Simulation summary

| Compound | Space group | Case | Functional | Remark | Result |
|---|---|---|---|---|---|
| MgZn7Se8 | F-43m | Hf on Zn's site, an ordered alloy, on the 4b site with 4 Se neighbours at a mean 2.47 Å, in the growth that favours it most, with chemical potentials relative to the elements of -1.25 eV for Hf and 0 eV for Zn | r2SCAN with HSE06 band edges | a lower state may be missing; not checked against measurements | charge-state +2 formation energy (E_F at the VB maximum) -1.31 eV; formation energy ΔE_f with the Fermi level at the center of the bandgap 1.19 eV |
| all-amorphous HfO2-on-In3GaZn2O8 stack | - | Zn atom (bonded to 2 O at 1.96 to 2.06 Å and 1 Hf at 3.06 Å; 1.5 Å from the defect's centre; 1.0 Å into the amorphous In3GaZn2O8 from the interface) at an O vacancy (charge 0; 0.1 Å into the amorphous HfO2 from the interface) in a stack | PBEsol ΔSCF on HSE06 geometries | atoms' shifts narrowly missed their lab check; one small model of the interface | Zn 2p binding energy shift with respect to the same atom without the defect -0.26 eV; initial-state term of ΔE_B(Zn 2p) relative to the same atom in the defect-free model 0.45 eV; Zn 2p chemical shift due to final-state effects, relative to the same atom in the defect-free system -0.71 eV |
| amorphous In-Ga-Zn oxide (In:Ga:Zn = 2:1:3) | - | O atom (bonded to 3 In and 1 Zn; to 3 In and 2 Zn without the defect; 2.33 Å from the defect) at an O vacancy (charge +2; the missing O was bonded to 3 In and 1 Ga; nearest metals In at 2.2 Å, In at 2.3 Å, In at 2.5 Å, Ga at 2.6 Å and Ga at 3.1 Å) | HSE06 on r2SCAN geometries | such values missed their lab check; a learned potential made the glass; the sign means little, as η is near 1 | C_Q(¹⁷O) -2.44 MHz |
| bixbyite indium(III) oxide | - | N atom occupying an O lattice site next to a vacant In site, at the In site with 6 O neighbors (average distance 2.19 Å), spin moment 0 μB in the +2 charge state and 1 μB in the +1 charge state | hybrid DFT (HSE06) | it has rearranged away from the named sites; one charge is never the lowest (negative U); the host also self-traps holes; such values missed their lab check | emission bandwidth at 0 K for hole capture by a center of charge +1 0.56 eV |
| Co(0001) with its terrace covered by 10.7 F per nm² | - | etch step *CoF + *F → CoF2(g) (the Co is an adatom, and takes F from the terrace), 0.84 nm² surface cell | rev-vdW-DF2//r2SCAN+rVV10 | not checked against measurements; the open-shell product is less sure | overall reaction energy to the desorbed products 1.29 eV; product desorption energy 1.65 eV; desorption energy of the gas-phase product from its most stable adsorbed configuration found 2.04 eV |
| tetragonal WSi2 (tungsten disilicide) | I4/mmm, No. 139 | 0.2 atomic percent excess silicon | r2SCAN + transition-state theory with r2SCAN vibrations | this method missed its lab check on diffusion in compounds; a lower path may exist; may not be converged with the cell's size | activation energy for net-transport (non-tracer) diffusion of W along the c axis at 300 °C 7.64 eV; lg D of W parallel to c at 100 °C, mass-transport diffusivity rather than tracer diffusivity, D in cm² s⁻¹ -104.4; lg D of W parallel to c at 300 °C, mass-transport diffusivity rather than tracer diffusivity, D in cm² s⁻¹ -68.6; lg D of W parallel to c at 400 °C, mass-transport diffusivity rather than tracer diffusivity, D in cm² s⁻¹ -58.6; pre-exponential factor of the net-transport (non-tracer) diffusion coefficient of W along the c axis 0.04 cm²/s; activation volume ΔV* of the net-transport diffusion coefficient of W along c (not the tracer coefficient) 0.31 atomic volumes |
| vapor-phase conversion of Ir(CH2CHCH2)(CO)3 into IrH(CH2CHCH2)I(CO)3 via HI oxidative addition | - | - | transition-state theory with Eckart tunneling on ωB97M-V//ωB97X-D3(BJ) | this method missed its lab check on rates; part of the path wasn't followed, so the barrier may be higher; may be far slower at low pressure | log10 k at 100 °C (high-pressure limit, k in cm³ molecule⁻¹ s⁻¹) -19.9; log10 k at 200 °C (high-pressure limit, k in cm³ molecule⁻¹ s⁻¹) -18.5; log10 k at 300 °C (high-pressure limit, k in cm³ molecule⁻¹ s⁻¹) -17.5; log10 k at 400 °C (high-pressure limit, k in cm³ molecule⁻¹ s⁻¹) -16.9 |
| single adsorbed W atom on W(110) surface-alloyed with Zr to 25% of the top layer | - | - | DFT-PBEsol | not checked against measurements; the added element's arrangement is assumed | adatom migration barrier for hopping in the most favorable direction 2.451 eV |
| amorphous Ga-Zn oxide (Ga:Zn = 1:1) | - | Zn atom (bonded to 4 O; 2.78 Å from the defect) at interstitial H (charge -1; as H on metal; nearest metals Zn at 1.6 Å, Zn at 2.2 Å, Zn at 2.4 Å, Zn at 2.8 Å and Ga at 2.8 Å) | DFT (r2SCAN) | such values missed their lab check; a learned potential made the glass; usually not the lowest form at this charge; includes a lasting rearrangement of the glass | zinc-67 quadrupolar coupling C_Q -17.0 MHz; electric field gradient asymmetry parameter 0.85 |
| transition state 3 in the aqueous-phase In–N scission of the InN model cluster In(OH)2(H2O)-NH2 by H3PO4 | - | 3 further explicit waters, etchant at 1 mol/L, a path on which the metal first binds the new group; at this point: In-N breaks | ωB97M-V/SMD//B3LYP-D4 | - | In(central)–N(leaving) Wiberg index 0.12; intrinsic atomic orbital (IAO) charge on the In center 1.56 e; net atomic charge of the leaving N from IAO population analysis -0.83 e |
| molybdenite (molybdenum disulphide) | P63/mmc, No. 194 | C atom occupying a S lattice site next to a C atom occupying a S lattice site, 2H polytype, at the measured lattice, charge -1, D3h symmetry, local vibrational mode: the highest of 5, shared by the defect's C and C | DFT (r2SCAN) | - | kinetic energy distribution (KED) fraction for one of the two C atoms in the defect 0.47; mode kinetic energy fraction on the second of the defect's two C atoms 0.47; mode KE fraction on one Mo (2.03 Å from defect C) 0.03; vibration angle from the c-axis for one of the two defect C atoms 5 ° |
| OH-terminated α-cristobalite SiO2(101) with 4.9 single Si-OH groups per nm² | - | band of the rock of CH3 bonded to N (mixed with the antisymmetric deformation of CH3 bonded to N; the higher in wavenumber of 2 such; 3 modes per cell) at the reacting site after the step Al-O-H* + Hf(NMe2)4 → Al-O-Hf(NMe2)3* + HNMe2 (earlier: AlMe3 monomer binds at O-H and loses Me as CH4, then H2O replaces the grafted group's Me with OH, releasing CH4 (twice)), cell area 1.6 nm² | r2SCAN+rVV10 | the product may have lower forms | weight of the assigned motion in the band 68 % |
| amorphous Ga-Zn oxide (Ga:Zn = 1:5) | - | Zn atom (bonded to 4 O; 3.53 Å from the defect) at interstitial H (charge -1; as H on metal; nearest metals Zn at 1.6 Å, Zn at 1.7 Å, Zn at 2.4 Å, Zn at 2.4 Å and Zn at 3.0 Å) | LAK on r2SCAN geometries | such values missed their lab check; a learned potential made the glass; usually not the lowest form at this charge | zinc-67 quadrupolar coupling C_Q 13.0 MHz |
| monoclinic zirconium dioxide | P21/c, No. 14 | Pd atom occupying a Zr lattice site, total spin moment of 2 μB in the +2 charge state and 1 μB in the +1 charge state, with a metastable structure in the +1 charge state | hybrid DFT (HSE06) | the same atoms are lower as another defect; such values missed their lab check | effective mode energy in charge state +2, one-dimensional +2/+1 configuration coordinate 29 meV; lattice relaxation energy in charge state +1, starting from the relaxed structure of charge state +2 0.91 eV; electron–phonon coupling strength (Huang–Rhys factor) in charge state +1, from the geometry of charge state +2 24; effective mode energy in charge state +1, one-dimensional +2/+1 configuration coordinate 31 meV; emission FWHM at 0 K for electron capture in charge state +2 0.45 eV |
| hydroxyl-terminated α-Al2O3(0001) (15.3 μ-OH/nm²) | - | band of the symmetric N-C stretch of CH3 bonded to N (mixed with the bend of OH bonded to two Al; rock of CH3 bonded to N; one mode per cell) at the reacting site before the step O-H* + O-SiMe2(NMe2)* → (O)2SiMe2* + HNMe2 (earlier: SiMe2(NMe2)2 binds at O-H and loses NMe2 as HNMe2), cell area 1.4 nm² | r2SCAN+rVV10 | not checked against measurements | per-cell infrared absorption intensity for light polarized normal to the surface 16 km/mol |
| non-crystalline TiSi2O6 | - | reaction Ti-O + NH3 → Ti-NH2 + H-O of one molecule with one Ti-O bond, attack on Ti bonded to 5 O, cleaving one typical 1.79 Å bond to O that bridges 2 Ti at 120° | rev-vdW-DF2 on r2SCAN+rVV10 geometries | not checked against measurements; a learned potential made the glass; other bonds change too; the search is unsure in glasses with a metal | reactant complex energy with respect to the isolated molecule and the empty glass -0.48 eV |